transition-state theory on r2SCAN+rVV10 run on bare (110) face of molybdenum, reaction Mo(NMe2)4 → C8H23MoN4* + H* (by C-H scission; Mo(NMe2)4 = tetrakis(dimethylamido)molybdenum) at a full inhibitor layer of bis(dimethylamino)dimethylsilane (bound by SiMe2(NMe2)2 → SiC6H17N2* + ½ H2; 2.0 per nm²), 1.54 nm² cell, gas at 10 Pa (remark: not checked against measurements; the inhibitors move aside, over an unknown barrier; with estimated vibrations) finished: Arrhenius activation energy of the reaction from the adsorbed state (250 °C) = 1.49 eV, log10 of the prefactor of the reaction from the adsorbed state in s⁻¹ (250 °C) = 9.4, log10 of the rate constant of the reaction from the adsorbed state in s⁻¹ (250 °C) = -4.9, log10 of the reaction probability per collision (250 °C) = -19.4
transition-state theory on rev-vdW-DF2//r2SCAN+rVV10 run on bare W(110), reaction MoCl5 → MoCl4* + Cl* at a full inhibitor layer of hexanethiol (bound by HexSH → C6H13S* + ½ H2; 6.1 per nm²), 1.48 nm² cell, gas at 10 Pa (remark: not checked against measurements; each molecule is taken to wait as the bound ion; from a constrained structure, not a true saddle; the adsorbed precursor is ionized, so this holds only at about one per cell; the inhibitors move aside, over an unknown barrier; the top may be a constrained point on the way into the layer; with estimated vibrations) finished: Arrhenius activation energy of the reaction from the adsorbed state (400 °C) = 4.07 eV, log10 of the rate constant of the reaction from the adsorbed state in s⁻¹ (400 °C) = -18.3
transition-state theory on optB88-vdW//r2SCAN+rVV10 run on amorphous SiO2 with 4.1 OH per nm², reaction O-H* + MoO2Cl2 → O-MoO2Cl* + HCl at a full inhibitor layer of 1,3-diisopropylimidazol-2-ylidene (bound by IiPr + H* → C9H17N2*; 0.7 per nm²), 1.45 nm² cell, gas at 10 Pa (remark: not checked against measurements; from a constrained structure, not a true saddle; one patch of a glass that a learned potential made; the slab has a lower form; with estimated vibrations) finished: Arrhenius activation energy of the reaction from the adsorbed state (400 °C) = 0.87 eV, log10 of the rate constant of the reaction from the adsorbed state in s⁻¹ (400 °C) = 6.7, log10 of the reaction probability per collision (400 °C) = -0.5
transition-state theory on optB88-vdW//r2SCAN+rVV10 run on bare (0001) face of ruthenium, reaction Hf(OtBu)4 → C16H35HfO4* + H* (by C-H scission; Hf(OtBu)4 = tetrakis(tert-butoxo)hafnium) at a full inhibitor layer of (dimethylamino)trimethylsilane (bound by SiMe3(NMe2) → SiC5H14N* + ½ H2; 1.9 per nm²), less one molecule per cell,, 1.57 nm² cell, gas at 10 Pa (remark: not checked against measurements; an unconfirmed saddle; the inhibitors move aside, over an unknown barrier; with estimated vibrations) finished: Arrhenius activation energy of the reaction from the adsorbed state (250 °C) = 0.48 eV, log10 of the rate constant of the reaction from the adsorbed state in s⁻¹ (250 °C) = 6.7, log10 of the reverse rate constant in s⁻¹ (250 °C) = 7.9, log10 of the reaction probability per collision (250 °C) = -0.8
transition-state theory on optB88-vdW//r2SCAN+rVV10 run on TiN(111) with θ(O) = 1 at the next N sites and θ(H) = 1/3 on top of the O, reaction O-H* + Hf(NMe2)4 → O-Hf(NMe2)3* + HNMe2 (Hf(NMe2)4 = tetrakis(dimethylamido)hafnium) at a full inhibitor layer of trimethoxy(propyl)silane (bound by Si(nPr)(OMe)3 + H* → SiC5H13O2* + CH4O; 1.8 per nm²), 1.62 nm² cell, gas at 10 Pa (remark: not checked against measurements; an unconfirmed saddle; with estimated vibrations) finished: Arrhenius activation energy of the reaction from the adsorbed state (250 °C) = 2.61 eV, log10 of the rate constant of the reaction from the adsorbed state in s⁻¹ (250 °C) = -15.2, log10 of the reaction probability per collision (250 °C) = -23.6
transition-state theory on r2SCAN+rVV10 run on amorphous Al2O3 with 7.2 OH per nm², reaction O-H* + Ru(tmm)(CO)3 → O-Ru(CO)3(tmm·H)* (Ru(tmm)(CO)3 = tricarbonyl(trimethylenemethane)ruthenium) at a full inhibitor layer of (dimethylamino)trimethylsilane (bound by SiMe3(NMe2) + H* → SiC3H9* + C2H7N; 2.7 per nm²), less one molecule per cell,, 1.11 nm² cell, gas at 10 Pa (remark: not checked against measurements; one patch of a glass that a learned potential made; the slab has a lower form; with estimated vibrations) finished: Arrhenius activation energy of the reaction from the adsorbed state (250 °C) = 1.25 eV, log10 of the prefactor of the reaction from the adsorbed state in s⁻¹ (250 °C) = 12.4, log10 of the rate constant of the reaction from the adsorbed state in s⁻¹ (250 °C) = 0.3, log10 of the reverse rate constant in s⁻¹ (250 °C) = 3.2, log10 of the forward rate per site in s⁻¹, ignoring the reverse reaction (250 °C) = -7.1
transition-state theory on optB88-vdW//r2SCAN+rVV10 run on amorphous Ta₂O₅ with 4.7 OH/nm², reaction OH* + EtOH → OEt* + H2O (EtOH = ethanol), 1.27 nm² cell, gas at 10 Pa (remark: r2SCAN+rVV10 missed its lab check on sticking probabilities; one patch of a glass that a learned potential made; the slab has a lower form) finished: Arrhenius activation energy of the reaction from the adsorbed state (250 °C) = 0.61 eV, log10 of the rate constant of the reaction from the adsorbed state in s⁻¹ (250 °C) = 6.6, log10 of the reverse rate constant in s⁻¹ (250 °C) = 8.7, log10 of the reaction probability per collision (250 °C) = -0.2
transition-state theory on r2SCAN+rVV10 run on a-Si₃N₄ surface bearing 4.3 NH₂ groups and 4.3 NH groups per nm², reaction N-H* + SiMe(NMe2)3 → N-SiMe(NMe2)2* + HNMe2 (SiMe(NMe2)3 = tris(dimethylamino)(methyl)silane), 1.16 nm² cell, gas at 10 Pa (remark: this method missed its lab check on sticking probabilities; its edge-sharing tetrahedra may be unusually reactive; one patch of a glass that a learned potential made; the slab has a lower form) finished: Arrhenius activation energy of the reaction from the adsorbed state (250 °C) = 1.57 eV, log10 of the prefactor of the reaction from the adsorbed state in s⁻¹ (250 °C) = 10.7, log10 of the rate constant of the reaction from the adsorbed state in s⁻¹ (250 °C) = -4.4, log10 of the reverse rate constant in s⁻¹ (250 °C) = -7.1, log10 of the reaction probability per collision (250 °C) = -16.1
transition-state theory on rev-vdW-DF2//r2SCAN+rVV10 run on hydroxylated monoclinic ZrO2(-111), with 4.5 bridging OH per nm², reaction O-H* + Ru(tmm)(CO)3 → O-Ru(CO)3(tmm·H)* (Ru(tmm)(CO)3 = tricarbonyl(trimethylenemethane)ruthenium) at a full inhibitor layer of bis(dimethylamino)dimethylsilane (bound by SiMe2(NMe2)2 + H* → SiC4H12N* + C2H7N; 2.3 per nm²), 1.33 nm² cell, gas at 10 Pa (remark: not checked against measurements; from a constrained structure, not a true saddle; other bonds change too; the reference layer relaxed to a lower form; with estimated vibrations) finished: Arrhenius activation energy of the reaction from the adsorbed state (250 °C) = 4.58 eV, log10 of the rate constant of the reaction from the adsorbed state in s⁻¹ (250 °C) = -30.9, log10 of the reaction probability per collision (250 °C) = -46.4
transition-state theory on r2SCAN+rVV10 run on bare (111) face of copper, reaction [C2H3O2]* + Hf(MeCp)2Me(OMe) → Me* + [C2H3O2]Hf(MeCp)2(OMe)* (Hf(MeCp)2Me(OMe) = methoxo(methyl)bis(methylcyclopentadienyl)hafnium) at a full inhibitor layer of acetic acid (bound by AcOH → C2H3O2* + ½ H2; 6.7 per nm²), 1.48 nm² cell, gas at 10 Pa (remark: not checked against measurements; a higher saddle may lie on the way; an unconfirmed saddle; with estimated vibrations) finished: Arrhenius activation energy of the reaction from the adsorbed state (250 °C) = 2.43 eV, log10 of the prefactor of the reaction from the adsorbed state in s⁻¹ (250 °C) = 11.6, log10 of the rate constant of the reaction from the adsorbed state in s⁻¹ (250 °C) = -11.9, log10 of the reaction probability per collision (250 °C) = -26.0